Computed values

crystal	system	functional	remark	core-level Ir 4f7/2 binding energy (from the Fermi level, calibrated to one measured line) [eV]	core-level Ir 4f7/2 binding-energy shift (relative to the substrate's own line) [eV]
Ir(111)-(2×2)-O (θ = 1/4, fcc sites)	surface Ir atom (bonded to 9 Ir, and to C of the adsorbate; 1.1 Å below the adsorbate-free surface's top heavy atom) beside reacted ZnEt2 (split into C2H5Zn (on Ir) and C2H5 (on Ir)), 0.98 nm⁻² coverage	RPBE ΔSCF on r²SCAN+rVV10 geometries	its lab check passed, but had no case like this; other products may be lower	60.31	-0.50